Simulation summary

Compound	Case	Method	Remark	Core-level Ta 4f7/2 binding energy (from the Fermi level, calibrated to one measured line) [eV]	Core-level Ta 4f7/2 binding-energy shift (relative to the substrate's own line) [eV]	Initial-state part of the Ta 4f7/2 shift (relative to the substrate's own line) [eV]	Final-state (screening) part of the Ta 4f7/2 shift (relative to the substrate's own line) [eV]
bare Ta(110)	surface Ta atom (bonded to 10 Ta, and to 2 Si of the adsorbate; level with the adsorbate-free surface's top heavy atom) beside the adsorbed product of the step Si2H6 → SiH3* + SiH3*, coverage 0.81 per nm²	r2SCAN ΔSCF on r2SCAN+rVV10 geometries	its lab check passed, but had no case like this; the product may have lower forms	21.63	0.06	0.04	0.02